Computed values

HfSnPtS2Se4 (space group Cm, No. 8) / GLLB-SC (remark: doubtful) / electron effective mass 1.22 m0
HfZrTiSiO8 (space group I-4, No. 82) / PBEsol / electron effective mass 2.33 m0
ordered Ba0.5Sr0.125Ca0.375Te (space group R-3m, No. 166) / r²SCAN (remark: doubtful: the result may have an error that comes from the set-up or the analysis) / electron effective mass 0.39 m0
YScTa2Ir4Sb4 (space group Pm, No. 6) / PBEsol / electron effective mass 0.62 m0
Hf2ZrS3Se3 (space group R3, No. 146) / GLLB-SC / electron effective mass 0.61 m0
Na3NbSe4 (space group I-43m, No. 217) / TASK / electron effective mass 1.10 m0
SiBiTe3 (space group P-31m, No. 162) / r2SCAN+D3(BJ) / electron effective mass 0.25 m0
Mg2VI6 (space group C2/m, No. 12), free-standing 2D crystal, N = 2 layers / r2SCAN+rVV10 / electron effective mass 1.56 m0
ordered ZnW0.5Mo0.5N2 (space group P-6m2, No. 187) / r2SCAN+SOC / electron effective mass 0.49 m0
KAgF6 (space group R-3m, No. 166) / r²SCAN (remark: doubtful) / electron effective mass 2.60 m0
Cs2Li2TiSe4 (space group C222, No. 21) / r²SCAN / electron effective mass 1.86 m0
HfNiSi (space group R-3m) / r²SCAN (remark: doubtful: the gap is so narrow that the bands may be inverted) / electron effective mass 3.20 m0
Ge4SSe3 (space group Cmc21), sheet, 1 layer / rev-vdW-DF2 / electron effective mass 0.19 m0
InRhF6 (space group C2/m) / r2SCAN+D3(BJ) (remark: doubtful) / electron effective mass 2.04 m0
HgMg2S2Te (space group P3m1, No. 156) / r²SCAN / electron effective mass 0.14 m0
In3GaTe3Se (space group Pm) / r2SCAN+D3(BJ) / electron effective mass 0.15 m0
1T-platinum disulfide (space group P-3m1, No. 164) / HSE06+D3 / electron effective mass 0.32 m0
In4AlP2Sb3 (space group C2) / r²SCAN / electron effective mass 0.05 m0
KMgAgSe2 (space group P2/c, No. 13) / PBEsol / electron effective mass 0.38 m0
ordered Sn0.25Ge0.5Si0.25TeS (space group P2, No. 3) / SCAN+rVV10 / electron effective mass 0.33 m0
BaCF (space group C2/m, No. 12) / HSE06 / electron effective mass 0.86 m0
Ga6P5Sb (space group Cm, No. 8) / r²SCAN (remark: doubtful) / electron effective mass 0.27 m0
ordered InZr0.5Ti0.5F5 (space group Cm, No. 8) / PBEsol (remark: doubtful) / electron effective mass 8.99 m0
Rb2CuAuI4Br2 (space group Fmmm, No. 69) / r²SCAN / electron effective mass 0.31 m0